polar orthorhombic (Pca21) HfO2 with Ta on 12.5% of the cation sites and N on 6.25% of the anion sites, stress-free, one quasi-random Hf28Ta4O60N4 cell, single domain, axis 1 the long one and 3 along the polarization as counted from fluorite
functional: PBEsol
remark: not checked against measurements
elastic stiffness constant C$_{44}$: 90 GPa
elastic stiffness constant C$_{55}$: 93 GPa
elastic stiffness constant C$_{66}$: 133 GPa

gas-phase ion-pair dissociation e⁻ + SnHCl$_2$ → SnHCl⁺ (rearranged) + Cl⁻ + e⁻
functional: ωB97M-V//ωB97X-D3(BJ)
remark: not checked against measurements
thermochemical threshold at 0 K: 7.35 eV

*HCOO → *HCO + *O over Cu(111)
functional: harmonic transition-state theory on r²SCAN+rVV10//rev-vdW-DF2
remark: the same calculation in rev-vdW-DF2 missed its lab check on barriers
log10 of the rate constant of the forward reaction in s⁻¹ at 200 °C: -7.4
log10 of the rate constant of the forward reaction in s⁻¹ at 300 °C: -4.0
log10 of the rate constant of the forward reaction in s⁻¹ at 400 °C: -1.5
log10 of the reverse rate constant in s⁻¹ at 300 °C, per site at unit coverages: 10.2

H2Se adsorbed on bare Co(0001), coverage 1.19 per nm², reacted: split into Se (on Co) and 2 × H (on Co), 2 Se-H bonds opened
functional: r²SCAN+rVV10
remark: this method missed its lab check; other products may be lower
energy of reactive adsorption from the gas phase, negative for exothermic adsorption: -3.66 eV

antipolar orthorhombic (Pbca) Hf0.5Zr0.5O2 with Ga on 6.25% of the cation sites and compensating vacancies on 1.56% of the O sites, clamped to the polar phase's (111) plane at +3% biaxial strain, in its own lowest orientation, one quasi-random Hf15Zr15Ga2O63 cell
functional: r²SCAN+rVV10
effective coordination number (ECN) of O: 3.3
average bond distance of O to its bonded neighbors: 2.139 Å

zinc-blende GaAs in F-43m, O on As's site, in the growth that favours it most, with chemical potentials relative to the elements of -3.54 eV for O and -0.9 eV for As
functional: r²SCAN with HSE06 band edges
remark: not checked against measurements
E$_f$(q = +1, E$_F$ = E$_{VBM}$): 1.67 eV
E$_f$(q = 0, E$_F$ = E$_{VBM}$): 2.53 eV
E$_f$(q = -1, E$_F$ = E$_{VBM}$): 3.46 eV
E$_f$(q = -2, E$_F$ = E$_{VBM}$): 5.12 eV
E$_f$(q = -3, E$_F$ = E$_{VBM}$): 6.79 eV
midgap formation energy: 2.34 eV

one Cu atom on a free-standing graphene membrane with a H-terminated nanopore made by removing one six-membered ring, with 6 rim atoms bearing one H each
functional: RPBE on r²SCAN+rVV10 geometries
remark: not checked against measurements; the top is a crossing of two electronic states
through-sheet diffusion barrier from where the atom lands: 1.11 eV

B3-type Ga$_{0.75}$Sc$_{0.25}$N with Y at 16.7% cation-site occupancy, zero stress, one Ga$_{28}$Sc$_{12}$Y$_8$N$_{48}$ special quasirandom structure (SQS)
functional: PBEsol
remark: the same calculation in HSE06 missed its lab check
calculated bandgap energy (counting any defect levels): 2.1 eV

reaction of NH$_2$OH with Si(OH)$_3$(OSiF$_3$) in water to give SiF$_3$(ONH$_2$) and Si(OH)$_4$, 1 M undissociated species in pure water, implicit solvent only
functional: ωB97M-V/SMD//B3LYP-D4
remark: checked against only a few measurements
ΔG$_{rxn}$ at 25 °C: 17.3 kJ mol⁻¹
electronic reaction energy: 22.1 kJ mol⁻¹

Ni_5 cluster on monolayer WS$_2$, non-reacted adsorption configuration
functional: r²SCAN+rVV10
remark: this method missed its lab check
energy of the heaped or upright form less the flat-lying form: 0.37 eV

amorphous Al$_2$O$_3$ surface with an OH density of 7.2 nm⁻², inhibitor layer of benzoic acid (bound by PhCOOH + OH* → C7H5O2* + H2O), lateral cell area 1.11 nm², 0.9 molecules per square nanometre
functional: r²SCAN+rVV10
remark: one patch of a glass that a learned potential made; the slab has a lower form
average oxygen–aluminum distance for the bonds that attach the adsorbate to the surface: 2.01 Å
average Bader partial charge of the largest surface-bound fragment of a molecule: -0.89 e
change in cell dipole moment relative to the uninhibited surface, positive with the positive end outward: 0.47 e Å

the reaction Ti(CH3)Cl3* → Ti(CH2)Cl3* + H* on N/Ti-terminated TiN(100)
functional: RPBE//rev-vdW-DF2
forward activation barrier from the adsorbed reactant: 1.44 eV
TS energy vs. gas-phase reactant: -0.19 eV

the reaction Sc(acac)* + H* → Sc* + Hacac* on Al/Sc-terminated Al3Sc(111), Hacac: acetylacetone (enol), acac: acetylacetonate
functional: harmonic transition-state theory on r²SCAN+rVV10//rev-vdW-DF2
remark: the same calculation in rev-vdW-DF2 missed its lab check on barriers; the saddle is only one stage's, and another may be higher; the barrier may be too low, as DFT didn't follow the whole path; DFT didn't follow the whole path
log10 of the forward rate coefficient in s⁻¹ per surface site at 200 °C, for unit coverages of the reactants: -29.1
log10 of the forward rate coefficient in s⁻¹ per surface site at 300 °C, for unit coverages of the reactants: -21.6
log10 of the forward rate coefficient in s⁻¹ per surface site at 400 °C, for unit coverages of the reactants: -16.4
log10 of the reverse rate constant in s⁻¹ at 300 °C, per site at unit coverages: 3.1

Ga vacancy with added 2 H near the interface of amorphous SiO$_2$ on amorphous InGaZnO$_4$, within non-crystalline InGaZnO$_4$, 2.6 Å from interface no. 1
functional: HISS
remark: one site in one model; a metastable level in HSE06; the glass itself may hold the carrier; includes a wider rearrangement of the stack; the same calculation in HSE06 missed its lab check
+1/0 CTL referenced to the VBM of amorphous InGaZnO$_4$: 3.01 eV
0/-1 CTL referenced to the VBM of amorphous InGaZnO$_4$: 0.62 eV

neutral C atom interacting with a neutral F atom in vacuum, state: lowest found, energy reference: free atoms
functional: scalar-relativistic r²SCAN
remark: not checked against measurements
potential energy of interaction with the atoms 0.6 Å apart: 73.19 eV
potential energy of interaction with the atoms 0.7 Å apart: 33.94 eV
potential energy of interaction with the atoms 0.8 Å apart: 13.51 eV
potential energy of interaction with the atoms 0.9 Å apart: 2.961 eV
potential energy of interaction with the atoms 1 Å apart: -2.314 eV
potential energy of interaction with the atoms 1.1 Å apart: -4.753 eV

Os$_4$LaB$_4$ in P4$_2$/n, no. 86, r²SCAN geometry
functional: LAK
ρ₀λ product along a (constant mean free path approximation): 23.2 ×10⁻¹⁶ Ω m²
c-axis ρ₀λ figure of merit in the constant-mean-free-path approximation: 16.5 ×10⁻¹⁶ Ω m²
resistivity × mean free path (constant MFP, based on direction-averaged conductivity): 20.4 ×10⁻¹⁶ Ω m²

clean Ru(0001), reaction SiMe3(NMe2) → SiMe3* + NMe2* (SiMe3(NMe2) = (dimethylamino)trimethylsilane), slab cell with a surface area of 1.01 nm²
functional: optB88-vdW//r²SCAN+rVV10
remark: not checked against measurements
energy change from isolated reactants to adsorbed products, surface annealed: -1.57 eV

normal In-O bond near the interface of a-Al$_2$O$_3$ on a-InGaZn$_4$O$_7$, 2.0 Å into the amorphous InGaZn4O7 from interface 2, total charge 0, reaction: In-O + H2 → In-H + H-O
functional: HSE06
remark: one path at one site in one model; not checked against measurements
initial-state energy relative to the isolated neutral site and gas-phase H$_2$: 0.63 eV
transition-state energy relative to the isolated neutral site and gas-phase H$_2$: 1.29 eV
relative energy of the final state (zero: separated neutral site and H$_2$ gas molecule): 0.65 eV

Se-substitutional Te in freestanding ML 1T-ZrSe$_2$
functional: HSE06
preferred charge state when the Fermi level lies at the middle of the band gap: 0.00 e
sole stable charge state: 0.00 e

reaction of HfCl$_4$ with Si$_2$H$_6$ to form Hf(SiH$_3$)Cl$_3$ and SiH$_3$Cl in the gas phase
functional: CCSD(T)//ωB97X-D3(BJ)
remark: not checked against measurements
enthalpy of reaction at 298 K: 113.3 kJ mol⁻¹

am-InGaZnO$_4$, O atom (bonded to 2 Ga and 1 Zn; 3.75 Å from the defect) at interstitial H (charge +1; as a hydroxyl; nearest metals Ga at 2.4 Å, Zn at 2.6 Å, Ga at 2.6 Å, Ga at 3.1 Å and Zn at 3.1 Å)
functional: r²SCAN
remark: not checked against measurements; a learned potential made the glass; without the cell's charged background, about 0.2 eV higher per unit of positive charge; with the core hole its sign may differ
initial-state ΔBE(O 1s) vs. the O mean in the defect-free film: -0.08 eV
initial-state chemical shift of the O 1s XPS binding energy from the same atom's defect-free value: 0.14 eV

gaseous CF2Cl2, name: dichlorodifluoromethane
functional: ωB97M-V//ωB97X-D3(BJ)
contribution of Cl 3p atomic orbitals to the molecular orbital holding the excess electron in the highly stretched anion: 46 %
contribution of C 2p atomic orbitals to the molecular orbital holding the excess electron in the highly stretched anion: 22 %
contribution of C 2s atomic orbitals to the molecular orbital holding the excess electron in the highly stretched anion: 18 %
contribution of F 2p atomic orbitals to the molecular orbital holding the excess electron in the highly stretched anion: 8 %
share of the extra electron's orbital in the much stretched anion that lies outside the free atoms' occupied shells: 5 %
root-mean-square radius of the extra electron's orbital in the much stretched anion: 1.9 Å

AlTiN$_2$ in I4$_1$/amd, no. 141, Ru$_{N}$ defect, ordered phase of the alloy
functional: RPBE on r²SCAN geometries
remark: not checked against measurements
solution energy of Ru relative to bulk Ru and N$_2$: 7.96 eV

Cu monomer on Mo(110) with a quarter of the first-layer atoms replaced by Zr
functional: transition-state theory on PBEsol with r²SCAN+rVV10's prefactor
remark: not checked against measurements; the added element's arrangement is assumed
adatom hop rate per path along the easy diffusion direction at 25 °C: 8.4 s⁻¹
adatom hop rate per path along the easy diffusion direction at 100 °C: 1800 s⁻¹
adatom hop rate per path along the easy diffusion direction at 250 °C: 780000 s⁻¹
adatom hop rate per path along the easy diffusion direction at 400 °C: 2.3e+07 s⁻¹

polar o-HfO$_2$ with 12.5% of the cations replaced by Al and 3.12% of the O sites left vacant as compensation, σ = 0, Hf$_{28}$Al$_4$O$_{62}$ SQS (one configuration), lowest path found for P reversal of 32 f.u., no constraint on the path
functional: HSE06 on r²SCAN+rVV10 geometries
remark: not checked against measurements; a more distorted form of the stress-free polar phase is lower
transition-state energy for polarization switching, relative to the initial polar state: 87.0 meV per formula unit

neutral C atom interacting with a neutral Bi atom in vacuum, spin-polarized (unrestricted), lowest state found
functional: scalar-relativistic r²SCAN
⟨S^2⟩ at 1.1 Å separation: 0.76
⟨S^2⟩ at 1.2 Å separation: 0.76
⟨S^2⟩ at 1.3 Å separation: 0.76
⟨S^2⟩ at 1.4 Å separation: 0.76
⟨S^2⟩ at 1.5 Å separation: 0.77
⟨S^2⟩ at 1.6 Å separation: 0.78

Si, S$_{Si}$–N$_{Si}$ complex, charge +1, atom: S with 3 Si at 2.31 Å, part of the defect
functional: r²SCAN ΔSCF
remark: such values missed their lab check, which had only other elements; one k-point can split like atoms by about 0.3 eV; less sure, as charge may have moved towards the hole
S 2p XPS chemical shift vs. S on the Si site (q = 0): 0.51 eV
final-state screening term in ΔE$_B$(S 2p) relative to S_Si(q = 0): 0.42 eV

OOH/Rh(111)
functional: rev-vdW-DF2
remark: a bond is so stretched that an adsorbate may be little more than its pieces; some starts fell apart, so it may be short-lived
d(O_ads–Rh_surf), shortest: 2.05 Å
r(O–H) within the adsorbate: 0.98 Å

amorphous Si$_3$N$_4$ surface with 4.3 F atoms and 4.3 NH groups per nm², reaction Hf(NMe2)4 → Hf(NMe2)3* + NMe2* (opening one of the surface's Si-N bonds; Hf(NMe2)4 = tetrakis(dimethylamido)hafnium), 1.16 nm² supercell, gas pressure 10 Pa
functional: transition-state theory on rev-vdW-DF2//r²SCAN+rVV10
remark: this method missed its lab check on sticking probabilities; crowded by its periodic images; its edge-sharing tetrahedra may be unusually reactive; one patch of a glass that a learned potential made; the saddle may be that of another motion; the slab has a lower form
log10[k(250 °C)/s⁻¹] for the adsorbed precursor state reacting: 9.0

CoSi2 in Fm-3m, fluorite-type structure, under a constant hydrostatic tension of 2 GPa, in tension along [100], other stresses relaxed, stress and strain counted from the hydrostatic state
functional: RPBE
remark: not checked against measurements; in r2SCAN an instability sets in before the peak
theoretical tensile strength, taken at the first true-stress peak: 32.9 GPa
engineering tensile strain at peak stress: 55 %

neutral C atom interacting with a neutral Ag atom in vacuum, interaction energy as a fraction of the bare internuclear repulsion, lowest state identified
functional: scalar-relativistic r²SCAN
remark: not checked against measurements
Coulomb screening factor for atoms 1.6 Å apart: -0.000177
Coulomb screening factor for atoms 1.8 Å apart: -0.000772

zinc-blende Ge$_{0.5}$Si$_{0.5}$, Al$_{Ge}$ defect, ordered structure, -1 charge state, defect concentration 1×10²⁰ cm⁻³, electron-phonon scattering neglected
functional: r²SCAN + T-matrix and Boltzmann transport
remark: this method missed its lab check on dopants that give free carriers; the real, disordered material conducts heat much less well
phonon thermal conductivity at 300 K with mean free paths limited to 20 nm by boundary scattering: 9.16 W/(m·K)
phonon thermal conductivity at 300 K with mean free paths limited to 100 nm by boundary scattering: 22.1 W/(m·K)
phonon thermal conductivity at 300 K with mean free paths limited to 1000 nm by boundary scattering: 48.5 W/(m·K)